DFT results

DFT-r2SCAN predicts that the (010) surface of InGaAl2N4 in Cm (8.1 Å film) has an ionization potential of 5.63 eV. WC predicts that a hcp Ir(10-10) slab (9.5 Å thin film) has a calculated electronic band gap of 0.00 eV. As measured, bulk Ir (phase not stated) has a band gap of 0 eV (metallic, no gap). PET-OMAD-S (machine-learned potential) predicts that Al3In in P63/mmc, hexagonal has a V/N of 18.7 Å³ per atom. DFT-PBE predicts that Ti5CP4 in C2/m, monoclinic has a density of states within about 0.4 eV of the Fermi energy of 0.547 states/eV per atom. DFT-PBEsol gives NbP in P-6m2, hexagonal a V/N of 15.6 Å³ per atom. DFT-PBE gives a neutral platinum monovacancy (v_Pt) (next to 2 Pt, 5 Si and 3 V) in Pt2VSi3 in Pmc21, orthorhombic (24-site supercell) a density of states within about 0.4 eV of the Fermi energy of 0.376 states/eV per atom. PBE+D3(BJ) gives an AlGa2SbAs2(11-20) slab in P3m1, trigonal (8.2 Å thin film) an ionization potential of 4.89 eV. optB88-vdW gives antimony substituting for silicon (SbSi) in Ge2SiC in R3m, rhombohedral (substitution level 1/7) a density of states within about 0.4 eV of the Fermi energy of 0.162 states/eV per atom.